Computed values

r2SCAN shifted to the HSE06 gap gives GaNa₂BS₄ (I4̄) a long-wavelength index of refraction of 2.17, an optical permittivity ε_opt of 4.71, an index of refraction at 589 nm of 2.25, a long-wavelength birefringence of 0.061, a Δn(589 nm) of 0.061 and an Abbe number (ν_d) of 20.
r²SCAN gives ZnMn₈Ta₃ (P3m1) an average QTAIM atomic volume of Ta of 16.3 Å3, an average QTAIM atomic volume of Mn of 13.0 Å3 and an average QTAIM atomic volume of Zn of 13.9 Å3.